LDA gives B2 CoAl (#221) (+2% axial strain along [001] at fixed cross-section) (remark: doubtful) a mean Fermi speed of 2.904 10⁵ m/s. r²SCAN gives B2 IrAl (pressurized to 8 GPa) a mean Fermi speed of 4.394 10⁵ m/s, a Drude plasma energy ħω_p averaged over directions of 4.381 eV and a direction-averaged resistivity scaling figure of merit (ρ0λ) of 24.08 10⁻¹⁶ Ω m². r2SCAN+rVV10 predicts that TaAl (#221) (remark: doubtful) has a mean Fermi speed of 4.792 10⁵ m/s. RPBE predicts that CsCl-type MgPd (#221) ((001)-plane biaxial strain: +1%) (remark: doubtful) has a mean Fermi speed of 6.664 10⁵ m/s and an energy difference ΔE with respect to the unstrained lattice of -1.973 meV atom⁻¹. GGA-PBE predicts that Ti (P6/mmm) (at 3 GPa) has a mean Fermi speed of 2.424 10⁵ m/s. GGA-PBEsol gives CoSn (#221) (remark: doubtful) a mean Fermi speed of 2.393 10⁵ m/s. SCAN predicts that β-PdCu has a mean Fermi speed of 4.133 10⁵ m/s. GGA-PBEsol predicts that GaIn2 (Fm-3m) (on the lattice of PtIn2) (remark: doubtful) has a mean Fermi speed of 12.61 10⁵ m/s. r²SCAN gives L12 LaTl3 (Pm-3m) (remark: doubtful) a mean Fermi speed of 6.309 10⁵ m/s. GGA-PBEsol gives D022 VAl3 (I4/mmm) (+4.5% uniaxial strain along [110]) a mean Fermi speed of 2.036 10⁵ m/s, an energy difference ΔE with respect to the unstrained lattice of 23.85 meV atom⁻¹ and a uniaxial stress (tension positive) of 11.08 GPa. GGA-PBE gives anti-CdI2-type Ta₂C (remark: doubtful) a mean Fermi speed of 4.053 10⁵ m/s. GGA-PBEsol predicts that YAg2Sn (Fm-3m) (on the lattice of YPd2Sn) (remark: doubtful) has a mean Fermi speed of 8.395 10⁵ m/s.